Q: What does PBEsol give for TiO2 in the rutile structure with Al on 1 of the Ti sites and Li on 1 of the interstitial sites in 16 formula units (lowest-energy configuration found, relaxed to zero stress, space group Cm, parent rutile axes with a ≤ b) (remark: the same calculation in r2SCAN+rVV10 missed its lab check; the rutile cell can't hold a distortion that may lower it; undoped rutile TiO2 comes out much too soft)?
A: The wavenumber of the soft transverse optical phonon polarised along a is 102 cm⁻¹, the soft TO mode frequency for E ∥ b is 83 cm⁻¹, the wavenumber of the soft transverse optical phonon polarised along c is 76 cm⁻¹, the soft-mode dielectric strength normalised to the sum over all polar phonons (E ∥ a) is 0.15, the proportion of the ionic dielectric response along b arising from the soft phonon is 0.24 and the relative weight of the soft mode in the phonon part of the permittivity (E ∥ c) is 0.14.

Q: What does r2SCAN+rVV10 give for SrTiO3 perovskite (2 Na_Sr + 1 O vacancy per 4 f.u.) (lowest-energy configuration found, zero stress, space group Cm, pseudocubic axes with a ≤ b ≤ c) (remark: this method missed its lab check; omits the quantum motion that keeps real SrTiO3 non-polar)?
A: The wavenumber of the soft transverse optical phonon polarised along a is 119 cm⁻¹, the soft TO mode frequency for E ∥ b is 194 cm⁻¹, the wavenumber of the soft transverse optical phonon polarised along c is 332 cm⁻¹, the soft-mode dielectric strength normalised to the sum over all polar phonons (E ∥ a) is 0.26, the proportion of the ionic dielectric response along b arising from the soft phonon is 0.12 and the relative weight of the soft mode in the phonon part of the permittivity (E ∥ c) is 0.12.

Task: estimate the r2SCAN+rVV10 result for perovskite-type BaZrO3 (epitaxial (001) film, -3% in-plane biaxial strain, I4/mcm symmetry, axes apc ≤ bpc) (remark: this method missed its lab check; r2SCAN+rVV10 missed a lab check of how strain shifts anatase's soft mode).
Answer: wavenumber of the soft transverse optical phonon polarised along a 145 cm⁻¹, soft TO mode frequency for E ∥ b 145 cm⁻¹, wavenumber of the soft transverse optical phonon polarised along c 140 cm⁻¹, soft-mode dielectric strength normalised to the sum over all polar phonons (E ∥ a) 0.24, proportion of the ionic dielectric response along b arising from the soft phonon 0.24 and relative weight of the soft mode in the phonon part of the permittivity (E ∥ c) 0.96

Q: What does r2SCAN+rVV10 give for rutile-type TiO2 with 1 Ga and 1 Ta substituted on the Ti sublattice per 16-formula-unit cell (lowest arrangement found, stress-free, space group Fmmm, the ideal rutile cell's axes a ≤ b) (remark: this method missed its lab check; undoped rutile TiO2 comes out much too soft)?
A: The wavenumber of the soft transverse optical phonon polarised along a is 52 cm⁻¹, the soft TO mode frequency for E ∥ b is 52 cm⁻¹, the wavenumber of the soft transverse optical phonon polarised along c is 65 cm⁻¹, the soft-mode dielectric strength normalised to the sum over all polar phonons (E ∥ a) is 0.29, the proportion of the ionic dielectric response along b arising from the soft phonon is 0.29 and the relative weight of the soft mode in the phonon part of the permittivity (E ∥ c) is 0.31.

Q: What does r2SCAN+rVV10 give for rutile TiO2 ((110) film strained 25% of the way to the lattice of RuO2, space group Cmmm, the ideal rutile cell's axes a ≤ b) (remark: this method missed its lab check; functionals disagree on whether it's polar; its symmetry isn't settled; r2SCAN+rVV10 missed a lab check of how strain shifts anatase's soft mode; undoped rutile TiO2 comes out much too soft)?
A: The wavenumber of the soft transverse optical phonon polarised along a is 88 cm⁻¹, the soft TO mode frequency for E ∥ b is 88 cm⁻¹, the wavenumber of the soft transverse optical phonon polarised along c is 57 cm⁻¹, the soft-mode dielectric strength normalised to the sum over all polar phonons (E ∥ a) is 0.59, the proportion of the ionic dielectric response along b arising from the soft phonon is 0.59 and the relative weight of the soft mode in the phonon part of the permittivity (E ∥ c) is 0.61.

Q: What does PBEsol give for rutile TiO2 with 2 Al for Ti and 1 O vacancy in 16 formula units (lowest arrangement found, (101) film at -2% biaxial strain, space group P1, the ideal rutile cell's axes) (remark: the same calculation in r2SCAN+rVV10 missed its lab check; the rutile cell can't hold a distortion that may lower it; for one orientation of the dopants; the cell is polar, so this may be a frozen ferroelectric's response; r2SCAN+rVV10 missed a lab check of how strain shifts anatase's soft mode; undoped rutile TiO2 comes out much too soft)?
A: The wavenumber of the soft transverse optical phonon polarised along a is 42 cm⁻¹, the soft TO mode frequency for E ∥ b is 54 cm⁻¹, the wavenumber of the soft transverse optical phonon polarised along c is 42 cm⁻¹, the soft-mode dielectric strength normalised to the sum over all polar phonons (E ∥ a) is 0.20, the proportion of the ionic dielectric response along b arising from the soft phonon is 0.13 and the relative weight of the soft mode in the phonon part of the permittivity (E ∥ c) is 0.89.

Q: What does PBEsol give for Mg-doped rutile TiO2 with 1 Mg replacing Ti and 1 O vacancy per 8 formula units ((110) film, biaxial strain ε = 0%, minimum-energy configuration among those sampled, Cm space group, ideal rutile coordinates with a ≤ b) (remark: the same calculation in r2SCAN+rVV10 missed its lab check; for one orientation of the dopants; the cell is polar, so this may be a frozen ferroelectric's response; r2SCAN+rVV10 missed a lab check of how strain shifts anatase's soft mode; undoped rutile TiO2 comes out much too soft)?
A: The wavenumber of the soft transverse optical phonon polarised along a is 32 cm⁻¹, the soft TO mode frequency for E ∥ b is 32 cm⁻¹, the wavenumber of the soft transverse optical phonon polarised along c is 88 cm⁻¹, the soft-mode dielectric strength normalised to the sum over all polar phonons (E ∥ a) is 0.22, the proportion of the ionic dielectric response along b arising from the soft phonon is 0.22 and the relative weight of the soft mode in the phonon part of the permittivity (E ∥ c) is 0.29.

Q: What does PBEsol give for perovskite SrTiO3 with 1 Sr replaced by La and 1 Ti by Al in a supercell of 4 formula units (energetically most favorable arrangement found, (001) epilayer at +2% biaxial strain, P1 space group, pseudocubic frame with a ≤ b) (remark: the same calculation in r2SCAN+rVV10 missed its lab check; functionals disagree on how polar it is; for one orientation of the dopants; the cell is polar, so this may be a frozen ferroelectric's response; r2SCAN+rVV10 missed a lab check of how strain shifts anatase's soft mode; omits the quantum motion that keeps real SrTiO3 non-polar)?
A: The wavenumber of the soft transverse optical phonon polarised along a is 88 cm⁻¹, the soft TO mode frequency for E ∥ b is 43 cm⁻¹, the wavenumber of the soft transverse optical phonon polarised along c is 132 cm⁻¹, the soft-mode dielectric strength normalised to the sum over all polar phonons (E ∥ a) is 0.18, the proportion of the ionic dielectric response along b arising from the soft phonon is 0.27 and the relative weight of the soft mode in the phonon part of the permittivity (E ∥ c) is 0.12.

Task: estimate the LDA result for perovskite-type LaScO3 ((111)-oriented film under -2% biaxial strain, space group P21/c, pseudocubic setting with a ≤ b ≤ c) (remark: the same calculation in r2SCAN+rVV10 missed its lab check; r2SCAN+rVV10 missed a lab check of how strain shifts anatase's soft mode).
Answer: wavenumber of the soft transverse optical phonon polarised along a 153 cm⁻¹, soft TO mode frequency for E ∥ b 174 cm⁻¹, wavenumber of the soft transverse optical phonon polarised along c 174 cm⁻¹, soft-mode dielectric strength normalised to the sum over all polar phonons (E ∥ a) 0.54, proportion of the ionic dielectric response along b arising from the soft phonon 0.27 and relative weight of the soft mode in the phonon part of the permittivity (E ∥ c) 0.27

Task: estimate the LDA result for a (100)-oriented TiO2/SiO2 superlattice in the rutile structure (2 and 1 cation planes in turn, stress-free, space group Pnnm, the ideal rutile cell's axes) (remark: the same calculation in r2SCAN+rVV10 missed its lab check; undoped rutile TiO2 comes out much too soft).
Answer: wavenumber of the soft transverse optical phonon polarised along a 166 cm⁻¹, soft TO mode frequency for E ∥ b 211 cm⁻¹, wavenumber of the soft transverse optical phonon polarised along c 164 cm⁻¹, soft-mode dielectric strength normalised to the sum over all polar phonons (E ∥ a) 0.15, proportion of the ionic dielectric response along b arising from the soft phonon 0.16 and relative weight of the soft mode in the phonon part of the permittivity (E ∥ c) 0.73

Q: What does r2SCAN+rVV10 give for Sr2ZrO4 (Ruddlesden-Popper) (pseudomorphic (001) layer, in-plane strain εxx = εyy = +2%, P42/ncm, indexed on the ideal RP cell with b ≥ a) (remark: this method missed its lab check; r2SCAN+rVV10 missed a lab check of how strain shifts anatase's soft mode)?
A: The wavenumber of the soft transverse optical phonon polarised along a is 174 cm⁻¹, the soft TO mode frequency for E ∥ b is 174 cm⁻¹, the wavenumber of the soft transverse optical phonon polarised along c is 172 cm⁻¹, the soft-mode dielectric strength normalised to the sum over all polar phonons (E ∥ a) is 0.52, the proportion of the ionic dielectric response along b arising from the soft phonon is 0.52 and the relative weight of the soft mode in the phonon part of the permittivity (E ∥ c) is 0.32.

Q: What does PBEsol give for perovskite-type CaZrO3 (epitaxial (001) film, +2% in-plane biaxial strain, P21/m symmetry, axes apc ≤ bpc) (remark: the same calculation in r2SCAN+rVV10 missed its lab check; r2SCAN+rVV10 missed a lab check of how strain shifts anatase's soft mode)?
A: The wavenumber of the soft transverse optical phonon polarised along a is 103 cm⁻¹, the soft TO mode frequency for E ∥ b is 58 cm⁻¹, the wavenumber of the soft transverse optical phonon polarised along c is 162 cm⁻¹, the soft-mode dielectric strength normalised to the sum over all polar phonons (E ∥ a) is 0.39, the proportion of the ionic dielectric response along b arising from the soft phonon is 0.82 and the relative weight of the soft mode in the phonon part of the permittivity (E ∥ c) is 0.11.

Task: estimate the r2SCAN+rVV10 result for a (100)-oriented TiO2/GeO2 superlattice in the rutile structure (P2/m phase, 3/1 stacking of cation planes, no applied stress, in the undistorted rutile frame) (remark: this method missed its lab check; undoped rutile TiO2 comes out much too soft).
Answer: wavenumber of the soft transverse optical phonon polarised along a 188 cm⁻¹, soft TO mode frequency for E ∥ b 188 cm⁻¹, wavenumber of the soft transverse optical phonon polarised along c 88 cm⁻¹, soft-mode dielectric strength normalised to the sum over all polar phonons (E ∥ a) 0.16, proportion of the ionic dielectric response along b arising from the soft phonon 0.51 and relative weight of the soft mode in the phonon part of the permittivity (E ∥ c) 0.28

Task: estimate the PBEsol result for perovskite SrTiO3 with 4 Ca for Sr in 8 formula units (one quasi-random cell, (001) film at -3% biaxial strain, space group P42mc, pseudocubic axes a ≤ b) (remark: the same calculation in r2SCAN+rVV10 missed its lab check; the perovskite cell's tilts and polarity may come from its cation order; for one orientation of the dopants; the cell is polar, so this may be a frozen ferroelectric's response; r2SCAN+rVV10 missed a lab check of how strain shifts anatase's soft mode; omits the quantum motion that keeps real SrTiO3 non-polar).
Answer: wavenumber of the soft transverse optical phonon polarised along a 79 cm⁻¹, soft TO mode frequency for E ∥ b 79 cm⁻¹, wavenumber of the soft transverse optical phonon polarised along c 54 cm⁻¹, soft-mode dielectric strength normalised to the sum over all polar phonons (E ∥ a) 0.27, proportion of the ionic dielectric response along b arising from the soft phonon 0.27 and relative weight of the soft mode in the phonon part of the permittivity (E ∥ c) 0.39

Q: What does r2SCAN+rVV10 give for Ruddlesden-Popper Sr2TiO4 ((001) film at +2% biaxial strain, space group I4/mmm, the ideal Ruddlesden-Popper cell's axes a ≤ b) (remark: this method missed its lab check; functionals disagree on whether it's polar; r2SCAN+rVV10 missed a lab check of how strain shifts anatase's soft mode)?
A: The wavenumber of the soft transverse optical phonon polarised along a is 27 cm⁻¹, the soft TO mode frequency for E ∥ b is 27 cm⁻¹, the wavenumber of the soft transverse optical phonon polarised along c is 221 cm⁻¹, the soft-mode dielectric strength normalised to the sum over all polar phonons (E ∥ a) is 1, the proportion of the ionic dielectric response along b arising from the soft phonon is 1 and the relative weight of the soft mode in the phonon part of the permittivity (E ∥ c) is 0.30.

Q: What does r2SCAN+rVV10 give for an anatase TiO2 supercell of 8 formula units with 1 Mg and 2 Sb substituting for Ti (most stable configuration found, fully relaxed cell, P2 symmetry, ideal anatase axes with a ≤ b) (remark: this method missed its lab check)?
A: The wavenumber of the soft transverse optical phonon polarised along a is 135 cm⁻¹, the soft TO mode frequency for E ∥ b is 135 cm⁻¹, the wavenumber of the soft transverse optical phonon polarised along c is 317 cm⁻¹, the soft-mode dielectric strength normalised to the sum over all polar phonons (E ∥ a) is 0.14, the proportion of the ionic dielectric response along b arising from the soft phonon is 0.14 and the relative weight of the soft mode in the phonon part of the permittivity (E ∥ c) is 0.11.

Task: estimate the LDA result for Ruddlesden-Popper Sr2TiO4 with Ti-site Sn substitution (x = 1/4 per formula unit) (cell and ions fully relaxed at 0 GPa, P4/m, Ruddlesden-Popper prototype axes ordered a ≤ b) (remark: the same calculation in r2SCAN+rVV10 missed its lab check).
Answer: wavenumber of the soft transverse optical phonon polarised along a 67 cm⁻¹, soft TO mode frequency for E ∥ b 67 cm⁻¹, wavenumber of the soft transverse optical phonon polarised along c 218 cm⁻¹, soft-mode dielectric strength normalised to the sum over all polar phonons (E ∥ a) 0.13, proportion of the ionic dielectric response along b arising from the soft phonon 0.13 and relative weight of the soft mode in the phonon part of the permittivity (E ∥ c) 0.24

Task: estimate the LDA result for perovskite-type SrTiO3 ((110) film clamped to the lattice of SrRuO3, space group Cc, pseudocubic axes a ≤ b) (remark: the same calculation in r2SCAN+rVV10 missed its lab check; functionals disagree on how polar it is; the cell is polar, so this may be a frozen ferroelectric's response; r2SCAN+rVV10 missed a lab check of how strain shifts anatase's soft mode; omits the quantum motion that keeps real SrTiO3 non-polar).
Answer: wavenumber of the soft transverse optical phonon polarised along a 35 cm⁻¹, soft TO mode frequency for E ∥ b 35 cm⁻¹, wavenumber of the soft transverse optical phonon polarised along c 35 cm⁻¹, soft-mode dielectric strength normalised to the sum over all polar phonons (E ∥ a) 0.12, proportion of the ionic dielectric response along b arising from the soft phonon 0.12 and relative weight of the soft mode in the phonon part of the permittivity (E ∥ c) 0.25

Q: What does r2SCAN+rVV10 give for rutile TiO2 with 1 Ti replaced by Sr and 2 O by F in a supercell of 8 formula units (lowest-energy configuration found, zero stress, space group Imm2, ideal rutile axes a ≤ b) (remark: this method missed its lab check; undoped rutile TiO2 comes out much too soft)?
A: The wavenumber of the soft transverse optical phonon polarised along a is 220 cm⁻¹, the soft TO mode frequency for E ∥ b is 220 cm⁻¹, the wavenumber of the soft transverse optical phonon polarised along c is 231 cm⁻¹, the soft-mode dielectric strength normalised to the sum over all polar phonons (E ∥ a) is 0.49, the proportion of the ionic dielectric response along b arising from the soft phonon is 0.49 and the relative weight of the soft mode in the phonon part of the permittivity (E ∥ c) is 0.35.

Q: What does r2SCAN+rVV10 give for a (001) MgO/BeO superlattice in the rock-salt structure (1/1 periodicity in cation planes, mechanically free, P21 space group, pseudocubic axes chosen so that a ≤ b) (remark: this method missed its lab check; the rock-salt cell is probably only metastable)?
A: The wavenumber of the soft transverse optical phonon polarised along a is 236 cm⁻¹, the soft TO mode frequency for E ∥ b is 329 cm⁻¹, the wavenumber of the soft transverse optical phonon polarised along c is 414 cm⁻¹, the soft-mode dielectric strength normalised to the sum over all polar phonons (E ∥ a) is 0.13, the proportion of the ionic dielectric response along b arising from the soft phonon is 0.14 and the relative weight of the soft mode in the phonon part of the permittivity (E ∥ c) is 0.53.

Task: estimate the r2SCAN+rVV10 result for anatase TiO2 with 2 Al for Ti and 1 O vacancy in 12 formula units (one quasi-random cell, stress-free, space group P1, the ideal anatase cell's axes a ≤ b) (remark: this method missed its lab check).
Answer: wavenumber of the soft transverse optical phonon polarised along a 284 cm⁻¹, soft TO mode frequency for E ∥ b 121 cm⁻¹, wavenumber of the soft transverse optical phonon polarised along c 430 cm⁻¹, soft-mode dielectric strength normalised to the sum over all polar phonons (E ∥ a) 0.12, proportion of the ionic dielectric response along b arising from the soft phonon 0.12 and relative weight of the soft mode in the phonon part of the permittivity (E ∥ c) 0.10

Q: What does PBEsol give for perovskite CaTiO3 with 4 Ca replaced by Y and 4 Ti by Al in a supercell of 8 formula units (single quasirandom supercell with P1 symmetry at zero stress, pseudocubic axes a, b, c from shortest to longest) (remark: the same calculation in r2SCAN+rVV10 missed its lab check; the perovskite cell's tilts and polarity may come from its cation order; the cell is polar, so this may be a frozen ferroelectric's response)?
A: The wavenumber of the soft transverse optical phonon polarised along a is 190 cm⁻¹, the soft TO mode frequency for E ∥ b is 173 cm⁻¹, the wavenumber of the soft transverse optical phonon polarised along c is 179 cm⁻¹, the soft-mode dielectric strength normalised to the sum over all polar phonons (E ∥ a) is 0.29, the proportion of the ionic dielectric response along b arising from the soft phonon is 0.13 and the relative weight of the soft mode in the phonon part of the permittivity (E ∥ c) is 0.13.

Task: estimate the r2SCAN+rVV10 result for a (111) superlattice of perovskite SrTiO3 and CaZrO3 (3 and 1 cation planes in turn, stress-free, space group R3, pseudocubic axes a ≤ b ≤ c) (remark: this method missed its lab check; the cell is polar, so this may be a frozen ferroelectric's response; omits the quantum motion that keeps real SrTiO3 non-polar).
Answer: wavenumber of the soft transverse optical phonon polarised along a 173 cm⁻¹, soft TO mode frequency for E ∥ b 173 cm⁻¹, wavenumber of the soft transverse optical phonon polarised along c 173 cm⁻¹, soft-mode dielectric strength normalised to the sum over all polar phonons (E ∥ a) 0.27, proportion of the ionic dielectric response along b arising from the soft phonon 0.28 and relative weight of the soft mode in the phonon part of the permittivity (E ∥ c) 0.15

Task: estimate the PBEsol result for BaTiO3 perovskite (2 Nb_Ti + 1 Ba vacancy per 8 f.u.) (lowest-energy configuration found, zero stress, space group Cm, pseudocubic axes with a ≤ b ≤ c) (remark: the same calculation in r2SCAN+rVV10 missed its lab check; the cell is polar, so this may be a frozen ferroelectric's response).
Answer: wavenumber of the soft transverse optical phonon polarised along a 195 cm⁻¹, soft TO mode frequency for E ∥ b 195 cm⁻¹, wavenumber of the soft transverse optical phonon polarised along c 95 cm⁻¹, soft-mode dielectric strength normalised to the sum over all polar phonons (E ∥ a) 0.08, proportion of the ionic dielectric response along b arising from the soft phonon 0.08 and relative weight of the soft mode in the phonon part of the permittivity (E ∥ c) 0.14

Q: What does PBEsol give for perovskite-type SrTiO3 ((001) film at +2% biaxial strain, space group Ima2, pseudocubic axes a ≤ b) (remark: the same calculation in r2SCAN+rVV10 missed its lab check; the cell is polar, so this may be a frozen ferroelectric's response; r2SCAN+rVV10 missed a lab check of how strain shifts anatase's soft mode; omits the quantum motion that keeps real SrTiO3 non-polar)?
A: The wavenumber of the soft transverse optical phonon polarised along a is 54 cm⁻¹, the soft TO mode frequency for E ∥ b is 54 cm⁻¹, the wavenumber of the soft transverse optical phonon polarised along c is 63 cm⁻¹, the soft-mode dielectric strength normalised to the sum over all polar phonons (E ∥ a) is 0.27, the proportion of the ionic dielectric response along b arising from the soft phonon is 0.28 and the relative weight of the soft mode in the phonon part of the permittivity (E ∥ c) is 0.16.

Task: estimate the PBEsol result for rutile TiO2 with 2 Er for Ti and 1 O vacancy in 12 formula units (lowest arrangement found, stress-free, space group Pm, the ideal rutile cell's axes a ≤ b) (remark: the same calculation in r2SCAN+rVV10 missed its lab check; the rutile cell can't hold a distortion that may lower it; functionals disagree on whether it's polar; the cell is polar, so this may be a frozen ferroelectric's response; its symmetry isn't settled; undoped rutile TiO2 comes out much too soft).
Answer: wavenumber of the soft transverse optical phonon polarised along a 12 cm⁻¹, soft TO mode frequency for E ∥ b 12 cm⁻¹, wavenumber of the soft transverse optical phonon polarised along c 203 cm⁻¹, soft-mode dielectric strength normalised to the sum over all polar phonons (E ∥ a) 0.50, proportion of the ionic dielectric response along b arising from the soft phonon 0.50 and relative weight of the soft mode in the phonon part of the permittivity (E ∥ c) 0.15

Q: What does PBEsol give for perovskite SrTiO3 with 1 Zr for Ti in 4 formula units ((110) film at 0% biaxial strain, space group P1, pseudocubic axes a ≤ b) (remark: the same calculation in r2SCAN+rVV10 missed its lab check; for one orientation of the dopants; the cell is polar, so this may be a frozen ferroelectric's response; r2SCAN+rVV10 missed a lab check of how strain shifts anatase's soft mode; omits the quantum motion that keeps real SrTiO3 non-polar)?
A: The wavenumber of the soft transverse optical phonon polarised along a is 91 cm⁻¹, the soft TO mode frequency for E ∥ b is 38 cm⁻¹, the wavenumber of the soft transverse optical phonon polarised along c is 154 cm⁻¹, the soft-mode dielectric strength normalised to the sum over all polar phonons (E ∥ a) is 0.12, the proportion of the ionic dielectric response along b arising from the soft phonon is 0.12 and the relative weight of the soft mode in the phonon part of the permittivity (E ∥ c) is 0.12.

Q: What does PBEsol give for rutile TiO2 with 1 In for Ti and 1 P for Ti in 8 formula units (lowest arrangement found, stress-free, space group Cm, the ideal rutile cell's axes a ≤ b) (remark: the same calculation in r2SCAN+rVV10 missed its lab check; the cell is polar, so this may be a frozen ferroelectric's response; undoped rutile TiO2 comes out much too soft)?
A: The wavenumber of the soft transverse optical phonon polarised along a is 42 cm⁻¹, the soft TO mode frequency for E ∥ b is 42 cm⁻¹, the wavenumber of the soft transverse optical phonon polarised along c is 127 cm⁻¹, the soft-mode dielectric strength normalised to the sum over all polar phonons (E ∥ a) is 0.11, the proportion of the ionic dielectric response along b arising from the soft phonon is 0.11 and the relative weight of the soft mode in the phonon part of the permittivity (E ∥ c) is 0.47.

Task: estimate the r2SCAN+rVV10 result for perovskite CaTiO3 ((001) film clamped to the lattice of SrMoO3, space group Pmn21, pseudocubic axes a ≤ b) (remark: this method missed its lab check; the cell is polar, so this may be a frozen ferroelectric's response; r2SCAN+rVV10 missed a lab check of how strain shifts anatase's soft mode).
Answer: wavenumber of the soft transverse optical phonon polarised along a 221 cm⁻¹, soft TO mode frequency for E ∥ b 221 cm⁻¹, wavenumber of the soft transverse optical phonon polarised along c 158 cm⁻¹, soft-mode dielectric strength normalised to the sum over all polar phonons (E ∥ a) 0.18, proportion of the ionic dielectric response along b arising from the soft phonon 0.18 and relative weight of the soft mode in the phonon part of the permittivity (E ∥ c) 0.13

Task: estimate the LDA result for a (110) superlattice of rutile TiO2 and ZrO2 (1 and 3 cation planes in turn, stress-free, space group Pm, the ideal rutile cell's axes a ≤ b) (remark: the same calculation in r2SCAN+rVV10 missed its lab check; the cell is polar, so this may be a frozen ferroelectric's response; undoped rutile TiO2 comes out much too soft).
Answer: wavenumber of the soft transverse optical phonon polarised along a 177 cm⁻¹, soft TO mode frequency for E ∥ b 177 cm⁻¹, wavenumber of the soft transverse optical phonon polarised along c 253 cm⁻¹, soft-mode dielectric strength normalised to the sum over all polar phonons (E ∥ a) 0.31, proportion of the ionic dielectric response along b arising from the soft phonon 0.31 and relative weight of the soft mode in the phonon part of the permittivity (E ∥ c) 0.31

Task: estimate the LDA result for rutile TiO2 with 1 Ti replaced by P and 1 O by N in a supercell of 8 formula units (most stable configuration found, cell and ions fully relaxed, P1 symmetry, ideal rutile axes (a ≤ b)) (remark: the same calculation in r2SCAN+rVV10 missed its lab check; the cell is polar, so this may be a frozen ferroelectric's response; undoped rutile TiO2 comes out much too soft).
Answer: wavenumber of the soft transverse optical phonon polarised along a 136 cm⁻¹, soft TO mode frequency for E ∥ b 108 cm⁻¹, wavenumber of the soft transverse optical phonon polarised along c 176 cm⁻¹, soft-mode dielectric strength normalised to the sum over all polar phonons (E ∥ a) 0.16, proportion of the ionic dielectric response along b arising from the soft phonon 0.10 and relative weight of the soft mode in the phonon part of the permittivity (E ∥ c) 0.21

Task: estimate the PBEsol result for Be-doped rock-salt MgO (4 Be replacing Mg in 16 formula units) (single SQS, (111) film under +1% biaxial strain, space group P1, pseudocubic axes a ≤ b ≤ c) (remark: the same calculation in r2SCAN+rVV10 missed its lab check; for one orientation of the dopants; r2SCAN+rVV10 missed a lab check of how strain shifts anatase's soft mode).
Answer: wavenumber of the soft transverse optical phonon polarised along a 377 cm⁻¹, soft TO mode frequency for E ∥ b 378 cm⁻¹, wavenumber of the soft transverse optical phonon polarised along c 413 cm⁻¹, soft-mode dielectric strength normalised to the sum over all polar phonons (E ∥ a) 0.12, proportion of the ionic dielectric response along b arising from the soft phonon 0.08 and relative weight of the soft mode in the phonon part of the permittivity (E ∥ c) 0.12